- precursor complex for gas-phase protolysis, Ta(N(CH$_{3}$)$_{2}$)5 + N$_{2}$H$_{4}$ → Ta(N(CH$_{3}$)$_{2}$)4(NH$_{2}$NH) + HN(CH$_{3}$)$_{2}$, multiplicity: singlet: ωB97X-D3(BJ) entropy at 298 K and 1 bar relative to the separated reactants -184.5 J/(mol K), total Hirshfeld charge on the first reactant's atoms -0.18 e
- AlCl3 adsorbed on the N(CH3)2-precovered (4.3 nm⁻²), Al/Sc-terminated Al3Sc(111) surface, surface cell area 1.16 nm²: r²SCAN+rVV10//rev-vdW-DF2 (remark: the same calculation in rev-vdW-DF2 missed its lab check on clean surfaces; the layer rearranges into a higher form than its reference, and a lower one may exist) adsorption energy (negative if bound) -1.41 eV
- Ru (space group P6$_{3}$/mmc, No. 194), C_i-H_i defect pair, supercell with 96 lattice sites: r²SCAN (remark: not checked against measurements) binding energy (of the most stable configuration found, positive if they attract) 0.013 eV
- amorphous In-Ga oxide (In:Ga = 2:1), O atom (bonded to 3 In and 1 Ga; 3.65 Å from the defect) at interstitial H (charge +1; as a hydroxyl; nearest metals In at 2.5 Å, Ga at 2.6 Å, In at 2.6 Å, Ga at 2.8 Å and In at 2.8 Å): LAK on r²SCAN geometries (remark: such values missed their lab check; a learned potential made the glass) quadrupole coupling C_Q of ¹⁷O -3.05 MHz
- pre-reactive complex for the protonolysis reaction W(CH$_{3}$O)$_{2}$Cl$_{3}$ + CH$_{3}$OH → W(CH$_{3}$O)$_{3}$Cl$_{2}$ + HCl in the gas phase, spin doublet: PW6B95-D3(BJ)//ωB97X-D3(BJ) (remark: not checked against measurements; strong spin-orbit coupling is left out) enthalpy at 298 K relative to the separated reactants -87.3 kJ/mol
- atomic Al adsorbed on Al/Rh-terminated RhAl(110) precovered with 4.0 Cl per nm², surface cell area 1.01 nm²: r²SCAN+rVV10//rev-vdW-DF2 (remark: the same calculation in rev-vdW-DF2 missed its lab check on clean surfaces; the layer rearranges into a higher form than its reference, and a lower one may exist; an adsorbed state may be short-lived) formation energy (against Al(s)) 0.04 eV, change in adsorption energy from the clean surface (positive if weaker) 0.59 eV
- amorphous Ga-Zn-O with Ga:Zn = 1:1, 90 O atoms, undefected host, quenched structure no. 8: r²SCAN (remark: not checked against measurements; a learned potential made the glass) standard deviation over atoms of the initial-state O 1s shift 0.41 eV, lowest initial-state O 1s binding-energy shift (relative to their mean) -1.04 eV, highest initial-state O 1s binding-energy shift (relative to their mean) 1.09 eV
- pristine molybdenum (110) substrate, O atom (in C11H10Co2O5; bonded to C, and to 2 Mo of the surface) of the adsorbed product of the step CCTBA → CO* + C11H10Co2O5* (CCTBA dissociates at its Co-C bond), 0.89 nm⁻² coverage: r²SCAN ΔSCF on r²SCAN+rVV10 geometries (remark: not checked against measurements; the product may have lower forms) core-level O 1s binding-energy shift (relative to O bonded to C in gaseous CCTBA, after adding the adsorbate-free surface's work function) -3.61 eV, initial-state part of the O 1s shift (relative to O bonded to C in gaseous CCTBA, after adding the adsorbate-free surface's work function) -0.58 eV, final-state (screening) part of the O 1s shift (relative to O bonded to C in gaseous CCTBA, after adding the adsorbate-free surface's work function) -3.03 eV
- interstitial O near the interface of amorphous SiO$_{2}$ on amorphous InGaZnO$_{4}$ (model 2), 6.3 Å into the amorphous InGaZnO4 from interface 2, bonded to 1 Ga + 1 In + 1 Zn at charge +2, bonded to 1 Ga + 1 In + 1 Zn at charge -2, Fermi level at the VBM of amorphous InGaZnO4, against O2 molecules: HISS (remark: one site in one model; the defect moves or rebonds away from this site; not converged with the cell's size; its depth differs with its charge; not checked against measurements) formation energy (charge -2) 5.51 eV
- β-Ga$_{2}$O$_{3}$ (space group C2/m, No. 12), Mg-Zn pair (Mg$_{\mathrm{Ga}}$–Zn$_{\mathrm{Ga}}$), charge 0, spin 1, on the Ga site with 4 O at a mean 1.84 Å and the Ga site with 6 O at a mean 2.00 Å, about C1 symmetry, nucleus: Mg with 6 O at 2.01 to 2.13 Å, part of the defect, 2.07 Å from the atom with the most spin: DD-PBE0 on HSE06 geometries (remark: the ground state is unsure; the isotropic part lacks core polarization) isotropic ²⁵Mg hyperfine coupling a 1.09 MHz, axial ²⁵Mg hyperfine coupling b (A∥ = a + 2b) -0.14 MHz
- aqueous oxidation of the Si-P bond of Si(OH)3-PH2 (a cluster model of phosphorus-doped silicon) by peracetic acid, alternative path (not the lowest found) via multi-step oxidation, 3 extra explicit waters, 1 M etchant: LC-ωPBE-D3(BJ)/SMD//B3LYP-D4 (remark: this method missed its lab check) Gibbs energy barrier at 25 °C (largest rise from the reactants or any minimum reached first) 108.7 kJ/mol
- aqueous oxidation of the Ge-Ge bond of Ge(OGeH3)3-GeH3 (a cluster model of germanium under its native oxide) by H2O2, 1 M etchant, +3 explicit H2O, multi-step oxidation: LC-ωPBE-D3(BJ)/SMD//B3LYP-D4 (remark: this method missed its lab check) Gibbs energy of the reactant complex relative to the separated reactants (25 °C) 16.7 kJ/mol, Gibbs energy of the intermediate relative to the separated reactants (adduct, 25 °C) 88.8 kJ/mol, Gibbs energy of the second transition state relative to the separated reactants (Ge-O forms, Ge-Ge breaks, O-O breaks and H transfer, 25 °C) 142.4 kJ/mol, Gibbs energy of the product complex relative to the separated reactants (25 °C) -353.2 kJ/mol
- wurtzite CdS (P6₃mc) with an Cl-for-S substitution of 6.25%, 1.2×10²¹ per cm³, regular array of uncharged dopant atoms, r2SCAN+rVV10-optimized cell of the undoped host, spin-orbit effects omitted: r²SCAN (remark: not checked against measurements) band velocity relative to the undoped band's (corrected for the array's band folding, at the Fermi surface) 0.99, spectral weight kept by the unfolded band (at the Fermi surface) 94 %, share of the band on Cl (at the Fermi surface) 4.3 %, share of the band on the replaced atom before doping (at the Fermi surface) 3.4 %
- polar Pca2_1 Hf$_{0.5}$Zr$_{0.5}$O$_{2}$(001) slab between the Ti faces of two TiN(111) electrodes shorted together, thickness 8 cation planes, ordered alloy, rock-salt TiN strained to the film's in-plane lattice, abrupt single-domain, P relative to the cubic fluorite reference, W in place of the metal of the top interface's first electrode plane, P oriented away from the top interface: PBEsol on r²SCAN+rVV10 geometries (remark: the same calculation in HSE06 missed its lab check; the film became distorted at an interface) electron barrier (interface that the polarization points away from) 1.12 eV, electron barrier (interface that the polarization points toward) 0.30 eV, hole barrier (interface that the polarization points away from) 2.88 eV, hole barrier (interface that the polarization points toward) 3.70 eV
- La + Pb system (two neutral atoms in free space), lowest-energy electronic solution found, vs. two non-interacting atoms: scalar-relativistic LDA (remark: not checked against measurements) interaction energy (0.4 Å apart) 9588.0 eV, interaction energy (0.45 Å apart) 6745.1 eV, interaction energy (0.5 Å apart) 4896.1 eV, interaction energy (0.6 Å apart) 2691.0 eV, interaction energy (0.7 Å apart) 1555.8 eV, interaction energy (0.8 Å apart) 948.4 eV
- amorphous mixed oxide of indium, gallium and zinc in the atomic proportions 2:3:1, O atom (bonded to 2 In and 2 Ga at 1.94 to 2.33 Å), undefected host, quenched structure no. 4: HSE06 on r²SCAN geometries (remark: such values missed their lab check; a learned potential made the glass) quadrupole coupling C_Q of ¹⁷O 2.31 MHz
- F-covered bixbyite Y$_{2}$O$_{3}$(111) with 3.1 F atoms per nm², reaction Y* + 3 F* + 3 HNMe2(g) → Y vacancy + Y(NMe2)3(g) + 3 HF(g) at a top Y atom (originally bonded to 3 O and 3 F), 1.94 nm² surface cell: r²SCAN+rVV10 (remark: this method missed its lab check on which materials etch) overall reaction energy per atom removed 13.10 eV
- gaseous Hf(CF3)(NMe2)3, name: tris(dimethylamido)(trifluoromethyl)hafnium: ωB97M-V without VV10//ωB97X-D3(BJ) dipole moment 4.69 D
- fluorinated wurtzite ZnO(0001), with 5.6 bridging F per nm², recoil ejection of ZnF from the surface, collective outward surface-normal recoil of 6.233 eV on ZnF with its co-shared ligands, 3 Zn-O, 1 Zn-F and 2 F-Zn substrate bonds, Zn 1.10 Å below the highest atom, 1.08 nm² cell, 0 K, one trajectory, ejecta = kicked atoms and ligands that came along, less those that separated: r²SCAN molecular dynamics (remark: may be off, as the trajectory didn't conserve energy well) magnetic moment within the departing fragment's atomic spheres (at 14.95 fs) 0.00 μB, magnetic moment within the departing fragment's atomic spheres (at 31.02 fs) 0.00 μB, magnetic moment within the departing fragment's atomic spheres (at 51.93 fs) 0.00 μB, magnetic moment within the departing fragment's atomic spheres (at 75.93 fs) 0.00 μB, magnetic moment within the departing fragment's atomic spheres (at 111.93 fs) 0.00 μB, magnetic moment within the departing fragment's atomic spheres (at 150.93 fs) 0.00 μB
- ferroelectric orthorhombic HfO$_{2}$, La-Y pair (La$_{\mathrm{Hf}}$–Y$_{\mathrm{Hf}}$), charge -1, spin 1/2, about C1 symmetry, nucleus: Hf with 7 O at 2.04 to 2.25 Å, 4.07 Å from the atom with the most spin: PBEsol on HSE06 geometries (remark: this charge is never the stable one; the electron may be partly the host's own) net spin on the atom (in its Voronoi cell) 0.008 electrons
- 4H-SiC, Mg-Si pair (Mg$_{\mathrm{Si}}$–Si$_{\mathrm{C}}$), 4H polytype, charge +4, Cs symmetry, local vibrational mode: the 2nd highest of 2 found about its light atoms, mostly of atoms other than the defect's Si, in a phonon gap: r²SCAN (remark: further local modes may be missing) share of the mode's kinetic energy (on a C 1.82 Å from the defect's Si, the higher in share of 2 such) 0.25, share of the mode's kinetic energy (on a C 1.82 Å from the defect's Si, the lower in share of 2 such) 0.25, share of the mode's kinetic energy (on a C 1.97 Å from the defect's Si) 0.08, share of the mode's kinetic energy (on a Si 2.44 Å from the defect's Si, the higher in share of 2 such) 0.06, share of the mode's kinetic energy (on a Si 2.44 Å from the defect's Si, the lower in share of 2 such) 0.05, share of the mode's kinetic energy (on a Mg 2.38 Å from the defect's Si) 0.03
- Al$_{0.86}$B$_{0.14}$N (wurtzite, bulk), ordered alloy with zigzag chains of the rarer cation, stress-free: PBEsol on r²SCAN+rVV10 geometries (remark: not checked against measurements) calculated band gap 4.5 eV
- (001)-(2×1) surface of Ge, clean away from the reaction site, reaction BCl* → B* + Cl* (decomposition of an adsorbed fragment; the group's Cl moves to a surface Ge atom that is bonded to its site) bridging neighbouring atoms of two dimers in one row (Ge and Ge), 2.56 nm² surface cell: RPBE//r²SCAN+rVV10 (remark: not checked against measurements; the reference surface relaxed to a lower form; the surface rearranged as it relaxed) reaction energy 0.49 eV
- wurtzite CdS (P63mc) with In on 1.39% of the Cd sites (2.8×10²⁰ cm⁻³), periodic array of neutral dopants, at the undoped r2SCAN+rVV10 lattice, no spin-orbit coupling: r²SCAN (remark: the same calculation in HSE06 missed its lab check) calculated change in the band gap (undoped host with as many electrons in jellium) -0.008 eV, rise of the absorption edge (undoped host with as many electrons in jellium) 0.762 eV, optical effective mass (undoped host with as many electrons in jellium) 0.304 m_e, unscreened plasma energy (undoped host with as many electrons in jellium) 1.12 eV
- a single H adatom on bare GaN(10-10): transition-state theory on rev-vdW-DF2 with r²SCAN+rVV10's prefactor (remark: the same calculation in r2SCAN+rVV10 missed its lab check on barriers; the saddle lies beneath the surface) rate per path of hopping in the second easiest direction (25 °C) 4.4e-22 s⁻¹, rate per path of hopping in the second easiest direction (100 °C) 3.9e-15 s⁻¹, rate per path of hopping in the second easiest direction (250 °C) 3.3e-07 s⁻¹, rate per path of hopping in the second easiest direction (400 °C) 0.0085 s⁻¹
- ordered In$_{0.25}$Al$_{0.75}$P (space group P-43m, No. 215), In-site Co, chemically ordered alloy: r²SCAN (remark: this charge state isn't settled) distance from the Co atom to its nearest neighbour, P (charge 0) 2.29 Å, displacement of the Co atom from the lattice site (charge 0) 0.01 Å
- alpha-Al$_{2}$O$_{3}$, Ga-vacancy pair (Ga$_{\mathrm{Al}}$–Vac$_{\mathrm{Al}}$), charge -2, spin 1/2, about C1 symmetry, nucleus: Al with 6 O at 1.83 to 1.96 Å, 1.86 Å from the atom with the most spin: HSE quadrupole coupling eQVzz/h of ²⁷Al -1.78 MHz, field-gradient asymmetry η 0.38, net spin on the atom (in its Voronoi cell) -0.007 electrons, net s spin on the atom (in its PAW sphere) -0.003 electrons, net p spin on the atom (in its PAW sphere) -0.005 electrons, net d spin on the atom (in its PAW sphere) -0.001 electrons
- amorphous In-Zn-O with In:Zn = 1:1, In atom (bonded to 5 O; 3.54 Å from the defect) at interstitial H (charge -1; as H on metal; nearest metals Zn at 1.7 Å, Zn at 1.8 Å, Zn at 2.8 Å, Zn at 3.1 Å and In at 3.5 Å): r²SCAN (remark: not checked against measurements; a learned potential made the glass; usually not the lowest form at this charge; without the cell's charged background, about 0.2 eV higher per unit of positive charge; with the core hole its sign may differ) initial-state In 1s binding-energy shift (relative to its element's mean in the defect-free film) 0.06 eV, initial-state In 1s binding-energy shift (relative to the same atom without the defect) 0.07 eV
- polar o-ZrO$_{2}$ co-doped with cation-site Al (6.25%) and anion-site H (3.12%), zero stress, one Zr$_{30}$Al$_{2}$O$_{62}$H$_{2}$ SQS supercell, best unconstrained minimum-energy path found for switching 32 f.u.: GGA-PBEsol (remark: not checked against measurements) switching barrier 35.2 meV per formula unit
- the reaction TaI2* → TaI* + I* on Al-terminated Al3Ta(110) precovered with 17.2 Al per nm², 1.4 nm² cell: optB88-vdW//rev-vdW-DF2 (remark: the same calculation in rev-vdW-DF2 missed its lab check on clean surfaces' barriers; the surface itself rearranges; an adsorbed state may be short-lived; the top lies below the separated reactants or products) activation barrier from the adsorbed reactant 0.37 eV
- boron at the Σ7 (111) twist boundary in face-centered cubic copper, areal solute density 1/1.16 nm⁻²: r²SCAN (remark: this method missed its lab check) segregation energy from an interstitial site in bulk Cu (negative if bound) (most stable site) -0.59 eV
- hydroxylated monoclinic ZrO2(-111), with 4.5 bridging OH per nm², C atom (bonded to H, 2 C and Mg; one of 5 alike) of intact adsorbed MgCp2, coverage 0.75 per nm²: r²SCAN on r²SCAN+rVV10 geometries (remark: partly dissociated, with a bond stretched by over 18%; a bond of the surface opens) Bader charge of C (ground state) -0.28 e, Bader charge of C (with the core hole, counting its charge) -1.34 e, adsorbate's gain of Bader electrons with the core hole (which overstates the charge transfer) 0.15, range of the initial-state C 1s shifts over the like atoms (highest less lowest) 0.11 eV